DFT results

Formula  Space group  System  Theory  Result
Ga2SiTe  I-42d  -  r²SCAN  formation energy from the elements -0.2 eV/atom
Hf4GaC3  P63/mmc  -  linear response in r2SCAN  electron-phonon coupling constant 0.29
SrCaMn(PO4)2(0 1 -1) surface  P-1  -  r2SCAN+U  ionization potential 5.9 eV
LaAu2  P6/mmm  NSP calculation  r²SCAN  shear modulus 16.1 GPa; Young's modulus 45.5 GPa